ScMoO₄ in P1̄; r2SCAN, of the electrons alone, at long wavelengths; Δn 0.494; refractive index 2.608
Os₂Al₂Si in I4/mmm; PBEsol; intrinsic resistivity at 300 K 40.3 micro-ohm cm
YC₄ in Cmcm; isotropic Eliashberg theory in PBEsol; isotropic Eliashberg T_c 0.3 K
InC₂N₃ in Pm; optB86b-vdW; volume 16.6 Å³ per atom
Ca2Pd3Ge in R-3m; r2SCAN; E_form -0.81 eV per atom
AgYS₂ in R3̄m; r2SCAN; magnetization M 0.00 Bohr magnetons per atom
Ti₃Mo₂Si₃N in P6₃/mcm; PBEsol, quasi-harmonic to first order; average linear thermal expansion coefficient at 300 K (PBEsol) 6.8 ppm/°C; average linear thermal expansion coefficient from 300 to 1000 K calculated with PBEsol 7.7 ppm/°C; GGA-PBEsol mean Grüneisen coefficient at 300 K 1.58; α_V B_T (300 K, PBEsol) 4.19 MPa/K
LiAuF₄ in C2/c; r2SCAN (remark: without LO-TO splitting); maximum zone-center phonon frequency (no LO-TO splitting) 589 cm^-1